Relaxed structures from a DFT study of V on Pt's site at the 1/2⟨110⟩ 60° dislocation in Pt (Fm-3m)

They can include metastable forms and reference structures, such as a clean host or a free molecule. Learned potentials proposed many of the starting structures, and made any amorphous part.

The defect in the dipole's cell (Pt629V), relaxed in PBEsol with the first 417 atoms held:
630
Lattice="42.2779 0 -0.6929 1.1936 27.1104 0.6847 0 0 8.3149" pbc="T T T"
Pt 19.886 1.14 -0.294
Pt 40.86 10.074 -0.264
Pt 42.398 12.442 -0.335
Pt 14.929 1.365 -0.198
Pt 28.166 5.28 -0.194
Pt 23.306 5.441 -0.23
Pt 25.012 7.633 -0.173
Pt 39.349 7.726 -0.17
Pt 36.134 9.88 -0.16
Pt 41.211 3.319 -0.053
Pt 37.839 5.403 -0.083
Pt 29.799 7.508 -0.136
Pt 34.577 7.553 -0.115
Pt 31.403 9.778 -0.118
Pt 26.667 9.852 -0.117
Pt 23.578 12.271 -0.046
Pt 20.491 14.74 0.061
Pt 22.11 16.962 0.119
Pt 6.497 8.136 0.16
Pt 19.104 19.406 0.208
Pt 20.867 21.591 0.25
Pt 3.283 10.302 0.276
Pt 22.611 23.738 0.27
Pt 1.832 7.935 0.397
Pt 19.376 26.111 0.375
Pt 3.902 3.552 0.641
Pt 0.425 5.613 0.55
Pt 2.385 1.282 0.67
Pt 5.384 5.79 0.67
Pt 7.409 1.505 0.841
Pt 22.359 1.022 1.047
Pt 17.409 1.259 1.143
Pt 24.053 3.176 1.091
Pt 12.444 1.446 1.191
Pt 19.124 3.394 1.151
Pt 9.064 3.68 1.159
Pt 30.59 5.237 1.244
Pt 25.738 5.352 1.16
Pt 20.866 5.542 1.173
Pt 15.929 5.752 1.247
Pt 27.405 7.556 1.227
Pt 22.625 7.728 1.214
Pt 41.734 7.829 1.162
Pt 38.498 9.97 1.181
Pt 14.135 3.605 1.255
Pt 35.419 5.313 1.308
Pt 40.266 5.507 1.277
Pt 10.762 5.854 1.346
Pt 32.19 7.507 1.269
Pt 36.963 7.631 1.253
Pt 17.899 7.949 1.26
Pt 13.284 8.148 1.343
Pt 29.034 9.793 1.27
Pt 33.769 9.811 1.255
Pt 24.306 9.941 1.27
Pt 19.616 10.17 1.302
Pt 25.925 12.167 1.324
Pt 42.171 1.156 1.377
Pt 8.763 8.133 1.436
Pt 14.958 10.408 1.369
Pt 21.236 12.392 1.36
Pt 16.558 12.638 1.411
Pt 22.828 14.614 1.423
Pt 2.049 26.11 1.411
Pt 7.009 26.345 1.436
Pt 10.299 10.499 1.458
Pt 11.866 12.784 1.473
Pt 18.149 14.861 1.467
Pt 13.451 15.044 1.499
Pt 8.742 15.061 1.545
Pt 19.773 17.083 1.526
Pt 15.062 17.283 1.539
Pt 10.327 17.362 1.539
Pt 7.154 19.589 1.536
Pt 3.893 21.74 1.505
Pt 8.726 21.892 1.52
Pt 5.439 24.047 1.453
Pt 5.625 10.413 1.583
Pt 7.17 12.741 1.56
Pt 4.032 14.919 1.631
Pt 5.595 17.263 1.58
Pt 21.477 19.298 1.577
Pt 2.381 19.417 1.591
Pt 16.719 19.502 1.596
Pt 11.931 19.631 1.558
Pt 13.566 21.857 1.617
Pt 10.327 24.161 1.561
Pt 4.186 8.041 1.68
Pt 0.937 10.184 1.742
Pt 2.468 12.557 1.679
Pt 18.426 21.693 1.653
Pt 20.14 23.853 1.695
Pt 15.229 24.049 1.711
Pt 21.849 25.993 1.715
Pt 11.971 26.372 1.709
Pt 16.908 26.219 1.792
Pt 2.878 5.714 1.933
Pt 1.406 3.435 2.005
Pt 4.893 1.414 2.082
Pt 6.46 3.672 2.175
Pt 42.398 12.442 2.437
Pt 19.886 1.14 2.478
Pt 9.943 1.492 2.474
Pt 21.594 3.28 2.498
Pt 23.306 5.441 2.541
Pt 40.859 10.074 2.507
Pt 14.929 1.365 2.573
Pt 16.637 3.508 2.587
Pt 28.166 5.28 2.577
Pt 18.411 5.65 2.59
Pt 8.079 5.824 2.644
Pt 29.799 7.508 2.636
Pt 25.012 7.633 2.599
Pt 39.349 7.726 2.602
Pt 20.252 7.835 2.617
Pt 36.134 9.88 2.612
Pt 41.211 3.319 2.719
Pt 11.615 3.668 2.662
Pt 37.839 5.403 2.688
Pt 13.394 5.828 2.683
Pt 34.577 7.553 2.657
Pt 15.576 8.061 2.684
Pt 31.403 9.778 2.654
Pt 26.667 9.852 2.654
Pt 21.955 10.049 2.667
Pt 17.285 10.295 2.717
Pt 23.578 12.271 2.726
Pt 11.017 8.177 2.773
Pt 12.629 10.482 2.798
Pt 18.898 12.518 2.77
Pt 14.214 12.732 2.826
Pt 20.491 14.74 2.833
Pt 2.986 23.939 2.84
Pt 4.534 26.236 2.789
Pt 6.497 8.136 2.932
Pt 7.97 10.47 2.898
Pt 9.519 12.784 2.899
Pt 15.803 14.967 2.87
Pt 11.096 15.078 2.904
Pt 22.11 16.962 2.891
Pt 17.423 17.193 2.923
Pt 7.96 17.331 2.938
Pt 12.695 17.344 2.923
Pt 4.767 19.512 2.939
Pt 9.541 19.634 2.925
Pt 6.312 21.83 2.886
Pt 11.142 21.902 2.95
Pt 7.883 24.131 2.87
Pt 9.486 26.403 2.935
Pt 3.283 10.302 3.048
Pt 4.817 12.664 3.001
Pt 6.387 15.004 2.968
Pt 3.231 17.173 3.01
Pt 19.104 19.406 2.98
Pt 14.325 19.58 2.967
Pt 20.867 21.591 3.021
Pt 15.994 21.783 3.035
Pt 22.611 23.738 3.042
Pt 12.779 24.121 3.044
Pt 1.679 14.814 3.077
Pt 17.681 23.958 3.103
Pt 19.376 26.111 3.147
Pt 1.832 7.935 3.169
Pt 14.443 26.308 3.173
Pt 0.425 5.613 3.322
Pt 2.385 1.282 3.441
Pt 3.902 3.552 3.412
Pt 5.385 5.79 3.442
Pt 7.409 1.505 3.613
Pt 22.359 1.022 3.818
Pt 17.409 1.259 3.915
Pt 24.053 3.176 3.863
Pt 19.124 3.394 3.923
Pt 9.064 3.68 3.931
Pt 25.738 5.352 3.931
Pt 20.866 5.543 3.944
Pt 41.734 7.829 3.933
Pt 12.444 1.446 3.963
Pt 14.135 3.605 4.027
Pt 30.59 5.237 4.016
Pt 40.266 5.507 4.048
Pt 15.929 5.752 4.018
Pt 32.19 7.507 4.04
Pt 27.405 7.556 3.998
Pt 36.963 7.631 4.025
Pt 22.625 7.728 3.986
Pt 17.9 7.949 4.032
Pt 29.034 9.793 4.042
Pt 33.769 9.811 4.026
Pt 24.306 9.941 4.042
Pt 38.498 9.97 3.953
Pt 42.171 1.156 4.149
Pt 35.419 5.313 4.079
Pt 10.763 5.854 4.118
Pt 13.284 8.148 4.114
Pt 19.616 10.17 4.074
Pt 14.958 10.408 4.14
Pt 25.925 12.167 4.095
Pt 21.236 12.392 4.132
Pt 8.763 8.133 4.208
Pt 10.299 10.499 4.23
Pt 16.558 12.638 4.183
Pt 11.866 12.784 4.245
Pt 22.828 14.614 4.195
Pt 18.149 14.861 4.239
Pt 5.439 24.047 4.225
Pt 2.049 26.11 4.182
Pt 7.009 26.345 4.208
Pt 7.17 12.741 4.331
Pt 13.451 15.044 4.271
Pt 8.742 15.061 4.316
Pt 19.773 17.083 4.298
Pt 15.062 17.283 4.311
Pt 10.327 17.362 4.311
Pt 21.477 19.298 4.349
Pt 7.153 19.589 4.308
Pt 11.931 19.631 4.33
Pt 3.893 21.74 4.277
Pt 8.726 21.892 4.292
Pt 10.327 24.161 4.332
Pt 5.625 10.413 4.355
Pt 2.468 12.557 4.45
Pt 4.032 14.919 4.403
Pt 5.595 17.263 4.352
Pt 2.381 19.417 4.362
Pt 16.719 19.502 4.367
Pt 18.426 21.693 4.425
Pt 13.566 21.857 4.389
Pt 4.186 8.041 4.452
Pt 0.937 10.184 4.514
Pt 20.14 23.853 4.467
Pt 15.229 24.049 4.482
Pt 21.849 25.992 4.487
Pt 11.971 26.372 4.48
Pt 16.908 26.219 4.564
Pt 2.878 5.714 4.705
Pt 1.406 3.435 4.777
Pt 4.894 1.414 4.854
Pt 6.46 3.672 4.947
Pt 19.886 1.14 5.25
Pt 9.943 1.492 5.246
Pt 42.398 12.442 5.208
Pt 14.929 1.365 5.345
Pt 21.594 3.28 5.27
Pt 28.166 5.28 5.349
Pt 23.306 5.441 5.313
Pt 40.859 10.074 5.279
Pt 16.638 3.508 5.359
Pt 11.615 3.668 5.433
Pt 18.412 5.65 5.362
Pt 8.079 5.824 5.416
Pt 29.799 7.508 5.408
Pt 25.012 7.633 5.37
Pt 34.577 7.553 5.428
Pt 39.349 7.726 5.373
Pt 20.252 7.835 5.389
Pt 31.403 9.778 5.425
Pt 26.667 9.852 5.426
Pt 36.134 9.88 5.384
Pt 21.955 10.049 5.439
Pt 41.211 3.319 5.491
Pt 37.839 5.403 5.46
Pt 13.394 5.828 5.455
Pt 15.576 8.061 5.456
Pt 11.017 8.177 5.545
Pt 17.285 10.295 5.489
Pt 23.578 12.271 5.498
Pt 18.898 12.518 5.542
Pt 12.629 10.482 5.569
Pt 14.214 12.732 5.597
Pt 20.491 14.74 5.604
Pt 15.803 14.967 5.641
Pt 2.986 23.939 5.612
Pt 7.883 24.131 5.642
Pt 4.534 26.236 5.56
Pt 6.497 8.136 5.703
Pt 7.97 10.47 5.67
Pt 9.519 12.784 5.67
Pt 6.387 15.004 5.739
Pt 11.096 15.078 5.675
Pt 22.11 16.962 5.663
Pt 17.423 17.193 5.695
Pt 7.96 17.331 5.71
Pt 12.695 17.344 5.695
Pt 4.767 19.512 5.711
Pt 9.541 19.634 5.697
Pt 14.325 19.58 5.739
Pt 6.312 21.83 5.658
Pt 11.142 21.902 5.722
Pt 9.486 26.403 5.706
Pt 3.283 10.302 5.819
Pt 4.817 12.664 5.772
Pt 1.679 14.814 5.848
Pt 3.231 17.173 5.782
Pt 19.104 19.406 5.751
Pt 20.867 21.591 5.793
Pt 15.994 21.783 5.807
Pt 22.61 23.738 5.813
Pt 12.779 24.121 5.815
Pt 1.832 7.935 5.94
Pt 17.68 23.958 5.875
Pt 19.376 26.111 5.919
Pt 14.443 26.308 5.944
Pt 0.425 5.613 6.093
Pt 2.385 1.282 6.213
Pt 3.902 3.552 6.184
Pt 5.385 5.79 6.213
Pt 7.409 1.505 6.384
Pt 22.359 1.022 6.59
Pt 24.053 3.176 6.634
Pt 17.409 1.259 6.687
Pt 12.444 1.446 6.735
Pt 19.124 3.394 6.695
Pt 9.064 3.68 6.702
Pt 25.738 5.352 6.703
Pt 20.866 5.543 6.716
Pt 41.734 7.829 6.705
Pt 38.498 9.97 6.725
Pt 14.135 3.605 6.798
Pt 30.59 5.237 6.788
Pt 40.266 5.507 6.82
Pt 15.929 5.752 6.79
Pt 32.19 7.507 6.812
Pt 27.405 7.556 6.77
Pt 36.963 7.631 6.797
Pt 22.625 7.728 6.758
Pt 17.9 7.949 6.803
Pt 29.034 9.793 6.814
Pt 33.769 9.811 6.798
Pt 24.306 9.941 6.814
Pt 19.616 10.17 6.846
Pt 42.171 1.156 6.921
Pt 35.419 5.313 6.851
Pt 10.762 5.854 6.889
Pt 13.284 8.148 6.886
Pt 14.958 10.408 6.912
Pt 25.925 12.167 6.867
Pt 21.236 12.392 6.904
Pt 8.763 8.133 6.98
Pt 10.299 10.499 7.002
Pt 16.558 12.638 6.954
Pt 11.866 12.784 7.017
Pt 22.828 14.614 6.966
Pt 18.149 14.861 7.011
Pt 13.451 15.044 7.042
Pt 3.893 21.74 7.048
Pt 5.439 24.047 6.996
Pt 2.049 26.11 6.954
Pt 7.009 26.345 6.979
Pt 5.625 10.413 7.126
Pt 7.17 12.741 7.103
Pt 8.742 15.061 7.088
Pt 19.773 17.083 7.07
Pt 5.595 17.263 7.123
Pt 15.062 17.283 7.083
Pt 10.327 17.362 7.083
Pt 21.477 19.298 7.12
Pt 2.381 19.417 7.134
Pt 16.719 19.502 7.139
Pt 7.153 19.589 7.08
Pt 11.931 19.631 7.101
Pt 8.726 21.892 7.063
Pt 10.327 24.161 7.104
Pt 4.186 8.041 7.224
Pt 2.468 12.557 7.222
Pt 4.032 14.919 7.174
Pt 18.426 21.693 7.196
Pt 13.566 21.857 7.16
Pt 20.14 23.853 7.239
Pt 0.937 10.184 7.286
Pt 15.229 24.049 7.254
Pt 21.849 25.992 7.259
Pt 16.908 26.219 7.336
Pt 11.971 26.372 7.252
Pt 1.406 3.435 7.549
Pt 2.878 5.714 7.477
Pt 4.893 1.414 7.625
Pt 6.46 3.672 7.718
Pt 9.943 1.492 8.018
Pt 21.594 3.28 8.042
Pt 16.637 3.508 8.131
Pt 18.411 5.65 8.134
Pt 11.615 3.668 8.205
Pt 8.079 5.824 8.187
Pt 13.393 5.828 8.227
Pt 20.252 7.835 8.16
Pt 15.576 8.061 8.227
Pt 21.955 10.049 8.211
Pt 11.017 8.177 8.317
Pt 17.285 10.295 8.261
Pt 12.629 10.482 8.341
Pt 18.898 12.518 8.314
Pt 4.533 26.236 8.332
Pt 7.97 10.47 8.442
Pt 14.214 12.732 8.369
Pt 9.519 12.784 8.442
Pt 15.803 14.967 8.413
Pt 11.096 15.078 8.447
Pt 6.312 21.83 8.429
Pt 2.986 23.939 8.384
Pt 7.883 24.131 8.414
Pt 4.817 12.664 8.544
Pt 6.387 15.004 8.511
Pt 17.423 17.193 8.467
Pt 7.96 17.331 8.482
Pt 12.695 17.344 8.467
Pt 4.767 19.512 8.483
Pt 9.541 19.634 8.468
Pt 14.325 19.58 8.511
Pt 11.142 21.902 8.493
Pt 9.485 26.403 8.478
Pt 1.679 14.814 8.62
Pt 3.231 17.173 8.554
Pt 15.994 21.783 8.578
Pt 17.68 23.958 8.647
Pt 12.779 24.121 8.587
Pt 14.443 26.308 8.716
Pt 24.829 0.908 -0.362
Pt 29.755 0.767 -0.308
Pt 26.501 3.082 -0.286
Pt 39.259 14.584 -0.25
Pt 31.397 2.989 -0.173
Pt 37.695 12.225 -0.208
Pt 34.72 0.803 -0.069
Pt 33.006 5.252 -0.105
Pt 28.278 12.09 -0.077
Pt 32.988 12.088 -0.122
Pt 34.558 14.419 -0.131
Pt 36.099 16.743 -0.145
Pt 39.683 1.02 0.011
Pt 36.296 3.096 -0.042
Pt 29.864 14.349 -0.046
Pt 25.17 14.496 0.012
Pt 31.439 16.652 -0.021
Pt 32.964 19.107 0.003
Pt 26.77 16.727 0.061
Pt 28.439 18.987 0.103
Pt 31.071 21.267 0.106
Pt 23.828 19.185 0.168
Pt 25.809 21.383 0.185
Pt 32.678 23.432 0.217
Pt 27.61 23.517 0.19
Pt 29.3 25.673 0.251
Pt 24.329 25.872 0.283
Pt 36.182 21.36 0.431
Pt 34.291 25.664 0.454
Pt 37.761 23.576 0.681
Pt 39.326 25.841 0.728
Pt 41.286 21.528 0.847
Pt 42.788 23.819 0.777
Pt 27.291 0.816 1.029
Pt 39.899 19.207 1.027
Pt 28.944 3.022 1.137
Pt 40.048 12.328 1.118
Pt 41.607 14.701 1.066
Pt 32.227 0.763 1.184
Pt 35.34 12.14 1.226
Pt 36.908 14.476 1.201
Pt 38.447 16.828 1.163
Pt 33.848 3.015 1.294
Pt 30.636 12.062 1.291
Pt 32.214 14.367 1.301
Pt 33.758 16.691 1.309
Pt 35.246 19.013 1.308
Pt 37.204 0.903 1.384
Pt 38.75 3.201 1.351
Pt 27.515 14.402 1.371
Pt 29.102 16.65 1.406
Pt 24.442 16.839 1.48
Pt 30.706 18.952 1.45
Pt 26.151 19.076 1.523
Pt 28.351 21.303 1.536
Pt 33.628 21.31 1.498
Pt 23.316 21.484 1.605
Pt 30.141 23.45 1.564
Pt 25.099 23.623 1.613
Pt 26.814 25.757 1.638
Pt 0.869 17.071 1.687
Pt 31.784 25.656 1.699
Pt 35.222 23.515 1.829
Pt 36.827 25.736 2.03
Pt 41.835 25.977 2.121
Pt 38.814 21.429 2.175
Pt 40.31 23.694 2.161
Pt 42.274 19.316 2.334
Pt 24.828 0.909 2.41
Pt 29.746 0.791 2.464
Pt 26.502 3.082 2.486
Pt 39.259 14.582 2.522
Pt 40.793 16.958 2.459
Pt 37.558 19.088 2.545
Pt 31.4 2.994 2.6
Pt 37.695 12.22 2.566
Pt 34.559 14.399 2.643
Pt 36.099 16.73 2.631
Pt 34.726 0.809 2.701
Pt 36.299 3.096 2.729
Pt 33.006 5.252 2.666
Pt 28.279 12.092 2.695
Pt 32.987 12.084 2.65
Pt 29.866 14.352 2.725
Pt 39.688 1.026 2.781
Pt 25.17 14.497 2.784
Pt 31.435 16.643 2.75
Pt 26.77 16.727 2.833
Pt 32.968 19.023 2.795
Pt 28.439 18.986 2.874
Pt 23.828 19.185 2.94
Pt 31.02 21.275 2.895
Pt 1.463 21.638 2.911
Pt 25.796 21.383 2.958
Pt 27.615 23.516 2.965
Pt 32.689 23.463 3.019
Pt 29.306 25.673 3.027
Pt 24.329 25.872 3.055
Pt 36.259 21.38 3.221
Pt 34.303 25.682 3.224
Pt 37.818 23.591 3.455
Pt 39.351 25.853 3.5
Pt 41.305 21.529 3.62
Pt 42.798 23.821 3.55
Pt 27.293 0.818 3.803
Pt 41.607 14.701 3.838
Pt 39.898 19.211 3.802
Pt 28.946 3.022 3.914
Pt 40.048 12.329 3.89
Pt 38.446 16.836 3.936
Pt 32.237 0.768 3.954
Pt 35.34 12.138 4.002
Pt 36.909 14.477 3.972
Pt 33.852 3.018 4.066
Pt 38.754 3.204 4.123
Pt 30.635 12.062 4.063
Pt 27.515 14.403 4.143
Pt 32.214 14.365 4.074
Pt 33.761 16.689 4.086
Pt 35.249 19.031 4.071
Pt 37.215 0.911 4.158
Pt 29.101 16.651 4.18
Pt 30.704 18.958 4.221
Pt 24.441 16.839 4.251
Pt 26.15 19.077 4.294
Pt 28.389 21.308 4.307
Pt 33.727 21.341 4.396
Pt 23.325 21.485 4.38
Pt 30.173 23.447 4.351
Pt 25.106 23.624 4.387
Pt 26.817 25.759 4.408
Pt 0.87 17.071 4.458
Pt 31.796 25.663 4.464
Pt 35.276 23.556 4.58
Pt 36.854 25.752 4.803
Pt 40.309 23.693 4.936
Pt 41.836 25.977 4.896
Pt 38.813 21.43 4.952
Pt 42.272 19.319 5.107
Pt 29.76 0.769 5.236
Pt 24.829 0.909 5.181
Pt 40.794 16.96 5.23
Pt 26.502 3.082 5.258
Pt 37.695 12.225 5.338
Pt 39.259 14.585 5.294
Pt 37.542 19.111 5.328
Pt 31.4 2.99 5.372
Pt 33.006 5.253 5.438
Pt 32.988 12.087 5.423
Pt 34.559 14.416 5.414
Pt 36.099 16.748 5.403
Pt 34.734 0.814 5.475
Pt 36.301 3.099 5.501
Pt 28.278 12.092 5.467
Pt 29.865 14.351 5.496
Pt 31.436 16.649 5.521
Pt 39.687 1.022 5.554
Pt 25.17 14.497 5.556
Pt 26.769 16.727 5.605
Pt 28.437 18.987 5.641
Pt 32.967 19.061 5.574
Pt 23.83 19.186 5.711
Pt 31.179 21.272 5.681
Pt 25.83 21.385 5.727
Pt 1.464 21.637 5.686
Pt 27.625 23.519 5.731
Pt 32.743 23.445 5.815
Pt 29.309 25.674 5.794
Pt 24.33 25.872 5.826
Pt 36.147 21.388 5.993
Pt 34.316 25.69 5.999
Pt 37.764 23.572 6.234
Pt 42.789 23.818 6.323
Pt 39.33 25.842 6.276
Pt 41.285 21.529 6.395
Pt 27.294 0.818 6.573
Pt 41.608 14.702 6.609
Pt 39.894 19.212 6.571
Pt 32.236 0.762 6.73
Pt 28.948 3.017 6.682
Pt 40.048 12.329 6.661
Pt 36.908 14.487 6.744
Pt 38.448 16.837 6.702
Pt 33.85 3.017 6.838
Pt 30.636 12.063 6.834
Pt 35.34 12.146 6.772
Pt 32.214 14.372 6.845
Pt 37.212 0.911 6.929
Pt 38.753 3.203 6.895
Pt 27.516 14.403 6.914
Pt 33.76 16.714 6.857
Pt 35.232 19.082 6.865
Pt 29.102 16.65 6.951
Pt 24.442 16.839 7.023
Pt 30.693 18.952 6.988
Pt 26.151 19.075 7.066
Pt 28.388 21.303 7.076
V 33.596 21.317 7.092
Pt 23.327 21.485 7.148
Pt 30.14 23.445 7.106
Pt 0.87 17.072 7.23
Pt 25.104 23.623 7.155
Pt 31.792 25.643 7.237
Pt 26.815 25.759 7.179
Pt 35.152 23.465 7.36
Pt 36.817 25.734 7.575
Pt 38.777 21.427 7.719
Pt 40.287 23.688 7.705
Pt 41.827 25.974 7.666
Pt 42.272 19.318 7.878
Pt 40.794 16.958 8.001
Pt 37.553 19.082 8.092
Pt 1.458 21.637 8.456
